Simulation summary

Task: estimate the r2SCAN+rVV10 result for Tm-doped, O-deficient tetragonal ZrO₂ (P42/nmc) with Tm on 6.25% of cation sites and compensating vacancies on 1.56% of O sites (zero pressure, one Zr₃₀Tm₂O₆₃ SQS).
Answer: Born effective charge Z* of Tm (average) 3.98 e, Born effective charge Z* of Zr (average) 5.42 e and Born effective charge Z* of O (average) -2.71 e